Computed values

We ran PBEsol on Zn2NiLa2 [#63] and found that its bulk modulus K is 59 GPa. When Ni3Ta7O20 [C2/m] is calculated with r²SCAN, the volume per atom is 11.3 Å³/atom.